First-principles data

ωB97M-V/SMD//B3LYP-D4 predicts that the second intermediate in the aqueous cleavage of the Ga-P bond of Ga(OH)2(H2O)-PH2 (a cluster model of GaP) by acetic acid (3 further explicit waters, etchant at 1 mol/L, a path on which the metal first binds the new group; at this point: with the bond whole and a new group other than water on the metal) has a Ga-P Wiberg bond order (bond to the leaving group) of 0.47, an intrinsic atomic orbital charge on the central Ga of 1.21 e and an intrinsic atomic orbital charge on the leaving P of 0.24 e.

ωB97M-V/SMD//B3LYP-D4 gives the initial intermediate in aqueous-phase Ga–P bond breaking by HBr in the GaCl2(H2O)–PH2 cluster model of GaP (3 further explicit waters, etchant at 1 mol/L, its parts already together, a path on which the metal first binds the new group; at this point: with the bond whole and no new group other than water on the metal) a Ga-P Wiberg bond order (bond to the leaving group) of 0.71, an intrinsic atomic orbital charge on the central Ga of 0.90 e and an intrinsic atomic orbital charge on the leaving P of 0.32 e.

ωB97M-V/SMD//B3LYP-D4 predicts that the first intermediate in the aqueous oxidation of the Ga-P bond of Ga(OH)2(H2O)-PH2 (a cluster model of GaP) by Br2 (3 further explicit waters, etchant at 1 mol/L, multistep oxidation; at this point: with the bond whole and no new group other than water on the metal after the oxidant has split) has a Ga-P Wiberg bond order (bond to the leaving group) of 0.58, an intrinsic atomic orbital charge on the central Ga of 1.23 e and an intrinsic atomic orbital charge on the leaving P of 0.43 e.

ωB97M-V/SMD//B3LYP-D4 predicts that the second transition state in the aqueous oxidation of the Ga-P bond of Ga(OH)2(H2O)-PH2 (a cluster model of GaP) by H2O2 (3 further explicit waters, etchant at 1 mol/L, multistep oxidation; at this point: Ga-O forms) has a Ga-P Wiberg bond order (bond to the leaving group) of 0.64, an intrinsic atomic orbital charge on the central Ga of 1.13 e, an intrinsic atomic orbital charge on the leaving P of 0.83 e and a Ga-O Wiberg bond order (forming bond) of 0.10.

ωB97M-V/SMD//B3LYP-D4 predicts that the TS2 structure on the Ga–P cleavage pathway of Ga(OH)2(H2O)-PH2 (a molecular model of GaP) reacting with HF in water (3 further explicit waters, etchant at 1 mol/L, a path on which the metal first binds the new group; at this point: H transfer) has a Ga-P Wiberg bond order (bond to the leaving group) of 0.77, an intrinsic atomic orbital charge on the central Ga of 1.21 e and an intrinsic atomic orbital charge on the leaving P of 0.02 e.

ωB97M-V/SMD//B3LYP-D4 predicts that the third transition state for Ga–P bond cleavage in Ga(OH)2(H2O)-PH2 (GaP cluster model) by HF in water (3 further explicit waters, etchant at 1 mol/L, a path on which the metal first binds the new group; at this point: Ga-P breaks) has a Ga-P Wiberg bond order (bond to the leaving group) of 0.22, an intrinsic atomic orbital charge on the central Ga of 1.33 e and an intrinsic atomic orbital charge on the leaving P of 0.12 e.

ωB97M-V/SMD//B3LYP-D4 gives the intermediate in the aqueous cleavage of the Ga-P bond of Ga(OH)2(H2O)-PH2 (a cluster model of GaP) by acid hydrolysis with H3O⁺ (4 further explicit waters, etchant at 1 mol/L, hydrolysis; at this point: with the bond whole and no new group other than water on the metal) a Ga-P Wiberg bond order (bond to the leaving group) of 0.71, an intrinsic atomic orbital charge on the central Ga of 1.24 e and an intrinsic atomic orbital charge on the leaving P of 0.33 e.

ωB97M-V/SMD//B3LYP-D4 predicts that the fourth transition state in the aqueous oxidation of the Ga-P bond of Ga(OH)2(H2O)-PH2 (a cluster model of GaP) by Cl2 (3 further explicit waters, etchant at 1 mol/L, multistep oxidation; at this point: Ga-P breaks) has a Ga-P Wiberg bond order (bond to the leaving group) of 0.40, an intrinsic atomic orbital charge on the central Ga of 1.12 e and an intrinsic atomic orbital charge on the leaving P of 0.46 e.

ωB97M-V/SMD//B3LYP-D4 predicts that the third transition state for Ga–P bond cleavage in GaCl2(H2O)-PH2 (GaP cluster model) by HF in water (3 further explicit waters, etchant at 1 mol/L, a path on which the metal first binds the new group; at this point: Ga-P breaks) has a Ga-P Wiberg bond order (bond to the leaving group) of 0.21, an intrinsic atomic orbital charge on the central Ga of 1.03 e and an intrinsic atomic orbital charge on the leaving P of 0.13 e.

ωB97M-V/SMD//B3LYP-D4 predicts that the second transition state in the aqueous cleavage of the Ga-P bond of Ga(OH)2(H2O)-PH2 (a cluster model of GaP) by acid hydrolysis with H3O⁺ (4 further explicit waters, etchant at 1 mol/L, hydrolysis; at this point: Ga-P breaks) has a Ga-P Wiberg bond order (bond to the leaving group) of 0.25, an intrinsic atomic orbital charge on the central Ga of 1.31 e and an intrinsic atomic orbital charge on the leaving P of 0.14 e.

ωB97M-V/SMD//B3LYP-D4 gives the third transition state in the aqueous cleavage of the Ga-P bond of Ga(OH)2(H2O)-PH2 (a cluster model of GaP) by HBr (3 further explicit waters, etchant at 1 mol/L, its parts already together, a path on which the metal first binds the new group; at this point: Ga-P breaks) a Ga-P Wiberg bond order (bond to the leaving group) of 0.23, an intrinsic atomic orbital charge on the central Ga of 1.08 e and an intrinsic atomic orbital charge on the leaving P of 0.13 e.

ωB97M-V/SMD//B3LYP-D4 gives the third transition state for Ga–P bond cleavage in GaCl2(H2O)-PH2 (GaP cluster model) by HCl in water (3 further explicit waters, etchant at 1 mol/L, its parts already together, a path on which the metal first binds the new group; at this point: Ga-P breaks) a Ga-P Wiberg bond order (bond to the leaving group) of 0.24, an intrinsic atomic orbital charge on the central Ga of 0.82 e and an intrinsic atomic orbital charge on the leaving P of 0.14 e.

ωB97M-V/SMD//B3LYP-D4 predicts that the first transition state in the aqueous cleavage of the Ga-P bond of Ga(OH)2(H2O)-PH2 (a cluster model of GaP) by acetic acid (3 further explicit waters, etchant at 1 mol/L, a path on which the metal first binds the new group; at this point: Ga-O forms) has a Ga-P Wiberg bond order (bond to the leaving group) of 0.96, an intrinsic atomic orbital charge on the central Ga of 1.07 e, an intrinsic atomic orbital charge on the leaving P of -0.20 e and a Ga-O Wiberg bond order (forming bond) of 0.14.

ωB97M-V/SMD//B3LYP-D4 gives the fifth transition state in the aqueous oxidation of the Ga-P bond of Ga(OH)2(H2O)-PH2 (a cluster model of GaP) by H2O2 with H3O⁺ (3 further explicit waters, etchant at 1 mol/L, its parts already together, multistep oxidation; at this point: Ga-P breaks) a Ga-P Wiberg bond order (bond to the leaving group) of 0.27, an intrinsic atomic orbital charge on the central Ga of 1.31 e and an intrinsic atomic orbital charge on the leaving P of 0.64 e.

ωB97M-V/SMD//B3LYP-D4 gives the third transition state in the aqueous oxidation of the Ga-P bond of Ga(OH)2(H2O)-PH2 (a cluster model of GaP) by H2O2 with H3O⁺ (3 further explicit waters, etchant at 1 mol/L, its parts already together, multistep oxidation; at this point: Ga-O forms) a Ga-P Wiberg bond order (bond to the leaving group) of 0.79, an intrinsic atomic orbital charge on the central Ga of 1.11 e, an intrinsic atomic orbital charge on the leaving P of 0.96 e and a Ga-O Wiberg bond order (forming bond) of 0.11.

ωB97M-V/SMD//B3LYP-D4 gives the second saddle point on the path by which water cleaves the Ga–P bond of the GaP model compound Ga(OH)2(H2O)-PH2 in aqueous solution (3 further explicit waters, in pure water, hydrolysis; at this point: Ga-P breaks) a Ga-P Wiberg bond order (bond to the leaving group) of 0.30, an intrinsic atomic orbital charge on the central Ga of 1.26 e and an intrinsic atomic orbital charge on the leaving P of 0.17 e.